Calculations on amorphous indium tungsten zinc oxide (In:W:Zn = 3:1:2 in atomic ratio) with interstitial hydrogen (simulation cell of 155 atoms, sample ID 5) with DFT (r2SCAN) (remark: a learned potential made the glass; the activation energy is too high, to judge by measurements on In-Ga-Zn oxides) yield a migration energy for long-range transport measured from the global-minimum site, charge state +1 of 1.24 eV. Calculations on amorphous indium gallium magnesium oxide (In:Ga:Mg = 1:1:1 in atomic ratio) with interstitial hydrogen (simulation cell of 154 atoms, sample ID 3) with DD-PBE0 (remark: a learned potential made the glass; the activation energy is too high, to judge by measurements on In-Ga-Zn oxides) yield a migration energy for long-range transport measured from the global-minimum site, charge state +1 of 1.52 eV.